Simulation summary

A two-dimensional crystal of WSSe (both in-plane lattice constants changed by -1%) was studied in PBE+SOC, where its calculated smallest direct gap equals 1.562 eV.